Simulation summary

Formula  Space group  System  Theory  Remark  Result
aqueous half-reaction [Ru(OH)4(H2O)2] + H⁺ + e⁻ ⇌ [Ru(OH)3(H2O)3]  -  -  r2SCAN-D4/SMD//B3LYP-D4 with no outer waters  the same calculation in ωB97M-V/SMD missed its lab check; the method's mean absolute error on like measurements is 0.26 V  standard potential E° vs. SHE 0.02 V
ZrO2  Pca21  Mo on Zr's site, with the pure elements as reservoirs  r2SCAN with HSE06 band edges  not checked against measurements  formation energy (EF = Eg/2) 5.67 eV; stable charge state q at midgap EF 0.00 e
tetragonal (P42/nmc) phase of ZrO2 doped with Ca on 6.25% of cation sites, with 3.12% of the O sites vacant for charge compensation  -  εxx = εyy = -2% referred to the polar phase's (111) plane, this phase's own lowest-energy orientation, one SQS realization, Zr30Ca2O62  r2SCAN+rVV10  the tetragonal cell is distorted, and is tetragonal only on average  volume/cation 33.51 Å³; σin-plane, mean (+ tensile, − compressive) -2.8 GPa
SiO2/Si0.75Ge0.25(110) strained to Si  -  Si dangling bond (backed by three Si, a centre of the Pb family) near the interface, 0.7 Å into the Si0.75Ge0.25 from interface 2, total charge 0, reaction: Si-H → bare Si + H in a nearby bond  HISS + transition-state theory with a kT/h prefactor  one path at one site in one model; the same calculation in HSE06 missed its lab check  common logarithm of the forward rate coefficient in s⁻¹, with zero-point correction, at 125 °C -24.7; common logarithm of the forward rate coefficient in s⁻¹, with zero-point correction, at 400 °C -9.1; log10 of the ZPE-corrected reverse rate constant in s⁻¹ at 125 °C 3.1; log10 of the ZPE-corrected reverse rate constant in s⁻¹ at 400 °C 7.3
GeSi3  P-4m2  H on Ge's site, an ordered alloy  r2SCAN with HSE06 band edges  a less sure level; this method missed its lab check  E(0/−1) - E_VBM 0.74 eV; E_CBM - E(0/−1) 0.19 eV
N_O in a-In2O3  -  per-site values, averaged  r²SCAN  a learned potential made the glass; not checked against measurements, and a related check on crystals missed; the RPA puts such levels lower in energy  E_CBM - E(+1/−1) 0.15 eV
gaseous Si(CH2Ph)(OMe)3  -  name: (benzyl)trimethoxysilane  ωB97X-D3(BJ)  -  vibrational zero-point energy 6.805 eV
decomposition of surface-bound SiH3SiH2 to surface-bound SiH3 and SiH2 on silicon-terminated NbSi2(10-12)  -  -  harmonic transition-state theory on RPBE//rev-vdW-DF2  the surface itself rearranges; the barrier may be far too high, as the path may not begin at the reactant's lowest pose  log10 of the forward rate constant in s⁻¹ at 200 °C 3.8; log10 of the forward rate constant in s⁻¹ at 300 °C 5.5; log10 of the forward rate constant in s⁻¹ at 400 °C 6.7; 300 °C reverse rate constant per site at unit coverages, log10(k/s⁻¹) 2.2
tantalum nitride (TaN)  P-6m2  freestanding 1.88-nm-thick (0001)-oriented thin film, 13 atomic layers thick, Ta-terminated top and bottom, current in the [11-20] direction at 300 K  PBEsol on rescaled r2SCAN geometries  not checked against measurements; functionals differ widely on its moments  conductance per unit width in the ballistic limit (Fermi energy shifted by -0.2 eV) 10.8 G₀/nm; conductance per unit width in the ballistic limit (Fermi energy shifted by -0.1 eV) 10.3 G₀/nm; conductance per unit width in the ballistic limit (Fermi energy shifted by +0.1 eV) 7.49 G₀/nm; conductance per unit width in the ballistic limit (Fermi energy shifted by +0.2 eV) 6.25 G₀/nm
Sc-doped wurtzite GaN with Sc on 41.7% of cation sites  -  (0001) growth plane, -3% biaxial strain, disorder represented by a single quasi-random Ga28Sc20N48 supercell  LDA  not checked against measurements  open-circuit longitudinal sound velocity along the c axis 7.52 km s⁻¹
process e⁻ + C2F5Br → CF2Br⁻ + CF3 (DEA, gas phase)  -  parent molecule: bromopentafluoroethane  CCSD(T)//ωB97X-D3(BJ)  not checked against measurements  Eth (thermochemical, 0 K) 1.68 eV
amorphous In-Ga-Zn oxide (In:Ga:Zn = 1:2:1)  -  In atom (bonded to 6 O at 2.04 to 2.38 Å), defect-free, quenched sample 3  r2SCAN with semicore states  such values missed their lab check, which had only other elements; a learned potential made the glass  ¹¹⁵In NQCC (C_Q) -360 MHz
dissociation step *CH2OH → *CH2 + *OH on the (111) facet of Mo  -  -  optB88-vdW//rev-vdW-DF2  not checked against measurements  reaction energy at infinite separation of the adsorbed species -1.31 eV
beta-silicon nitride  -  substitutional carbon on the nitrogen site, N site at Wyckoff position 2c (3-fold axis), q = -1  HSE06  -  radial distance R of the 3 nearest Si atoms from C 1.73 angstrom; C–Si stretching force constant for the 3 nearest Si neighbors 22.5 eV/Å²
formation of [RuO3(OH)2]²⁻(aq) and H⁺(aq) from [RuO3(OH)(H2O)]⁻(aq)  -  -  r2SCAN-D4/SMD//B3LYP-D4 with 12 explicit outer waters  the same calculation in ωB97M-V/SMD missed its lab check; the method's mean absolute error on like measurements is 2.6 log units  negative base-10 logarithm of the acid dissociation constant at 25 °C 6.1
CH2CHCHCH2(a) → CH2CHCCH2(a) + H(a) on the Ir(111) facet  -  -  optB88-vdW//rev-vdW-DF2  the same calculation in rev-vdW-DF2 missed its lab check  intrinsic activation energy of the surface step, from the adsorbed reactant 0.39 eV; transition-state energy relative to the gas-phase reactant -1.92 eV